DFT results

According to ωB97M-V/SMD//B3LYP-D4, the first transition state in the aqueous oxidation of the Si-C bond of SiF3-CH2SiH3 (a cluster model of SiC or SiCO) by peracetic acid (3 further explicit waters, etchant at 1 mol/L, multistep oxidation; at this point: 2 Si-O bonds form and H transfer) has a Wiberg bond index of the Si–C bond to the leaving group of 0.77, an IAO-derived charge of the silicon center of 1.89 e and an IAO charge on the leaving C of -1.11 e.
At the ωB97M-V/SMD//B3LYP-D4 level, the second intermediate in the aqueous cleavage of the Si-C bond of SiF3-C(SiH3)3 (a cluster model of SiC or SiCO) by F⁻ (3 further explicit waters, etchant at 1 mol/L, associative path; at this point: adduct) shows a Wiberg bond index of the Si–C bond to the leaving group of 0.63, an IAO-derived charge of the silicon center of 1.89 e, an IAO charge on the leaving C of -1.43 e and a new-bond Si–O Wiberg index of 0.35.
At the ωB97M-V/SMD//B3LYP-D4 level, the second transition state in the aqueous oxidation of the Si-C bond of Si(OH)2F-CH3 (a cluster model of a low-k organosilicate) by H2O2 with F⁻ (3 further explicit waters, etchant at 1 mol/L, its parts already together, multistep oxidation; at this point: C-O forms, Si-C breaks, O-O breaks and H transfer) (remark: probably too high, as this functional overestimates saddles with a long O-O bond) shows a Wiberg bond index of the Si–C bond to the leaving group of 0.52, an IAO-derived charge of the silicon center of 1.88 e and an IAO charge on the leaving C of -0.80 e.
At the ωB97M-V/SMD//B3LYP-D4 level, the second transition state in the aqueous cleavage of the Si-C bond of Si(OH)F2-CH2SiH3 (a cluster model of SiC or SiCO) by water (helped by NH3) (3 further explicit waters, etchant at 1 mol/L, associative path; at this point: Si-C breaks and H transfer) shows a Wiberg bond index of the Si–C bond to the leaving group of 0.15, an IAO-derived charge of the silicon center of 2.01 e and an IAO charge on the leaving C of -1.21 e.
According to ωB97M-V/SMD//B3LYP-D4, the first transition state in the aqueous cleavage of the Si-C bond of Si(OH)-CH2 at a corner of the cage Si4(CH2)6, whose other corners bear H (a cluster model of SiC) by OH⁻ (3 further explicit waters, etchant at 1 mol/L, associative path; at this point: Si-O forms) has a Wiberg bond index of the Si–C bond to the leaving group of 0.80, an IAO-derived charge of the silicon center of 1.52 e, an IAO charge on the leaving C of -1.08 e and a Si-O WBO (bond being formed) of 0.23.
At the ωB97M-V/SMD//B3LYP-D4 level, the first transition state in the aqueous oxidation of the Si-C bond of Si(OH)F2-CH3 (a cluster model of a low-k organosilicate) by peracetic acid (3 further explicit waters, etchant at 1 mol/L, multistep oxidation; at this point: 2 Si-O bonds form and 3 H transfers) shows a Wiberg bond index of the Si–C bond to the leaving group of 0.76, an IAO-derived charge of the silicon center of 1.81 e and an IAO charge on the leaving C of -0.92 e.